DFT-LDA predicts that CdZn5Se4Te2 (space group P31m) (+0.8% biaxial strain in the (0001) plane) has a hole mass (harmonic mean over directions) of 0.212 m_e. r2SCAN+rVV10 predicts that InSbSe (space group Cm) has a hole mass (harmonic mean over directions) of 0.577 m_e. HLE17 predicts that SrSn2Se3 (space group Immm) has a hole mass (harmonic mean over directions) of 0.239 m_e. AM05 predicts that In2C3N6 (space group C2/m) (remark: doubtful) has a hole mass (harmonic mean over directions) of 2.747 m_e. r2SCAN+D3(BJ) predicts that xenon (space group Fm-3m) (remark: doubtful) has a hole mass (harmonic mean over directions) of 1.521 m_e. PBEsol+SOC predicts that Ba2LaSbO6 (space group Fm-3m) (on the lattice of Ba2DySbO6) has a hole mass (harmonic mean over directions) of 1.157 m_e. optB86b-vdW predicts that silica (space group P6322) has a hole mass (harmonic mean over directions) of 1.724 m_e. GGA-PBEsol gives Cs3K2AuBi2 (space group R-3m) (+3.6% shear strain between [0001] and [11-20]) a hole mass (harmonic mean over directions) of 0.843 m_e, an energy relative to the unstrained cell of 0.778 meV/atom and a shear stress of 0.173 GPa. mBEEF gives CdPbCl6 (space group R-3) (remark: doubtful) a hole mass (harmonic mean over directions) of 2.702 m_e. r2SCAN+D3(BJ) gives BiInS3 (space group Cmc21) a hole mass (harmonic mean over directions) of 0.754 m_e and a median energy of the optical transitions of 4.507 eV. GGA-PBEsol gives Ca4Zr3O10 (space group I4/mmm) a hole mass (harmonic mean over directions) of 1.382 m_e. GGA-PBEsol gives CuFeCl3Br (space group P1) a hole mass (harmonic mean over directions) of 1.935 m_e and a largest spin moment on one atom of 3.550 μB. DFT-LDA predicts that Ga4Al3As7 (space group R3) (at 4 GPa) (remark: doubtful: the result may owe much to the strain of another method's geometry) has a hole mass (harmonic mean over directions) of 0.164 m_e. SOGGA gives C3I3Sb3 (space group R-3c) (at 3 GPa) a hole mass (harmonic mean over directions) of 0.702 m_e. SCAN gives KAlSnPbO6 (space group R3) (remark: doubtful) a hole mass (harmonic mean over directions) of 3.554 m_e. WC gives cubic calcium metasilicate perovskite (space group Pm-3m) (-2.25% biaxial strain in the (001) plane) a hole mass (harmonic mean over directions) of 0.858 m_e, an energy relative to the unstrained cell of 12.68 meV/atom and a mean in-plane stress, positive in tension of -10.18 GPa. r2SCAN+rVV10 gives indium oxide (space group Cmc21) (-3% biaxial strain in the (001) plane) (remark: doubtful) a hole mass (harmonic mean over directions) of 1.766 m_e. GGA-PBEsol gives bismuth niobate (space group Cmc21) (-1% uniaxial strain along [100]) a hole mass (harmonic mean over directions) of 1.496 m_e, an energy relative to the unstrained cell of 1.221 meV/atom and a uniaxial stress, positive in tension of -2.776 GPa. LMBJ predicts that SrBiPO6 (space group P312) (remark: doubtful) has a hole mass (harmonic mean over directions) of 6.329 m_e. r2SCAN meta-GGA predicts that Bi2AlS4I (space group C2/m) (remark: doubtful) has a hole mass (harmonic mean over directions) of 0.912 m_e. r2SCAN+D3(BJ) gives Ti3PtS8 (space group P-3m1) (on the lattice of Hf3PtS8) (remark: doubtful) a hole mass (harmonic mean over directions) of 1.169 m_e. GGA-PBEsol predicts that Cu2Bi2TiO4SeS (space group Cmcm) (remark: doubtful: the gap is so narrow that the bands may be inverted) has a hole mass (harmonic mean over directions) of 0.810 m_e. DFT-LDA predicts that C4H8N3O4As (space group P1) (on the lattice of C4H8N3O4P) has a hole mass (harmonic mean over directions) of 4.775 m_e. DFT-LDA predicts that C12H10Cl2HgN2O4 (space group P-1) (-1.5% biaxial strain in the (001) plane) (remark: doubtful) has a hole mass (harmonic mean over directions) of 2.864 m_e. OFR2 predicts that calcium diselenite (space group C2/c) has a hole mass (harmonic mean over directions) of 3.018 m_e. GGA-PBEsol predicts that MnAs2O6 (space group P-31m) (remark: doubtful) has a hole mass (harmonic mean over directions) of 0.977 m_e. DFT-LDA gives Cs4RbCuSb2 (space group R-3m) (+2% uniaxial strain along [1-100]) (remark: doubtful: the gap is so narrow that the bands may be inverted) a hole mass (harmonic mean over directions) of 0.824 m_e. GGA-PBEsol gives Sc3Ga2Al3P8 (space group Cmm2) (+0.8% biaxial strain in the (001) plane) a hole mass (harmonic mean over directions) of 1.570 m_e, an energy relative to the unstrained cell of 0.659 meV/atom and a mean in-plane stress, positive in tension of 0.638 GPa. r2SCAN+rVV10 gives C8H32B6CrO2 (space group P21/c) (at 6 GPa) (remark: not the ground state; doubtful: the run may have ended in a false, metastable or unconverged electronic or spin state) a hole mass (harmonic mean over directions) of 7.112 m_e and a largest spin moment on one atom of 1.583 μB. In the lab, unstrained SiC (phase not stated) shows a hole mass of 1 m_e. r2SCAN meta-GGA predicts that SiC (space group P3m1) (+1.5% shear strain between [11-20] and [0001]) has a hole mass (harmonic mean over directions) of 0.597 m_e, a median energy of the optical transitions of 8.001 eV, an energy relative to the unstrained cell of 1.264 meV/atom and a shear stress of 2.616 GPa. GGA-PBEsol predicts that CsRbK2Sr4Bi4 (space group I4mm) (-0.8% biaxial strain in the (001) plane) (remark: doubtful) has a hole mass (harmonic mean over directions) of 0.745 m_e. r2SCAN+rVV10 predicts that MgLa2ZrO6 (space group R-3) (+1% biaxial strain in the (0001) plane) has a hole mass (harmonic mean over directions) of 1.128 m_e, an energy relative to the unstrained cell of 2.665 meV/atom and a mean in-plane stress, positive in tension of 3.512 GPa.